First-principles data

Fr2AgAuCl6(1 0 0) slab (space group I4/mmm), d_slab = 7.2 Å by HISS -> calculated E_gap 3.0 eV
Ti4C2PSe(11-20) slab (space group P-6m2), d_slab = 4.8 Å by HSE06 hybrid DFT -> calculated E_gap 0.0 eV
Pd4AgO8(1 1 0) slab (space group C2/m), d_slab = 5.2 Å by HSE12s -> calculated E_gap 0.0 eV
Mg3Y3ZnSi2 (space group P-62m) by TASK -> calculated E_gap 0.0 eV
ZrICl (space group Cm) by rVV10 -> calculated E_gap 0.3 eV
H2Cd2O3 (space group P-3m1), sheet, 1 layer by evGW0@r2SCAN -> calculated E_gap 3.3 eV
PbSnTe2 (space group P2_1/m) by HSE06 hybrid DFT -> calculated E_gap 0.6 eV
BaRh2Zn (space group R3m) by HISS+SOC -> calculated E_gap 0.0 eV
PtAuAg2(11-20) slab (space group P-6m2), d_slab = 7.0 Å by DFT (PBEsol) -> calculated E_gap 0.0 eV
Nb4C2SiGe(11-20) slab (space group P-6m2), d_slab = 6.4 Å by r2SCAN meta-GGA -> calculated E_gap 0.0 eV
Sr2PbGe2 (space group Cmmm) by r2SCAN+rVV10 -> calculated E_gap 0.0 eV
AlSnO3 (space group P-31m), (10-11) surface, 10.8 Å film by HSE06 hybrid DFT -> calculated E_gap 2.7 eV
Pb2Cd2SnSe5(1 0 0) slab (space group R-3m), d_slab = 10.7 Å by HSEsol -> calculated E_gap 0.5 eV
Sc10SbAs7Se2 (space group Pm) by HISS -> calculated E_gap 0.0 eV
TaRh2(0 0 1) slab (space group I4_1/amd), d_slab = 17.9 Å by HSE06 hybrid DFT -> calculated E_gap 0.0 eV
EuFCl(1 0 0) slab (space group P4/nmm), d_slab = 10.1 Å by r2SCAN meta-GGA -> calculated E_gap 0.8 eV